Simulation summary

DFT (r2SCAN) gives Mo<sub>4</sub>N<sub>6</sub>WZr (P3m1) (uniaxially strained by +3% along [1-100]) a theoretical VBM–CBM gap of 0.00 eV.